First-principles data

At the PBEsol on HSE06 geometries level, In on Al's site in α-Al2O3 (R-3c) (charge -1, spin 1/2, about C3 symmetry) (remark: this charge is never the stable one) shows a sum of Al atomic spin populations of 0.08 electrons, a sum of In atomic spin populations of 0.34 electrons and a sum of O atomic spin populations of 0.58 electrons.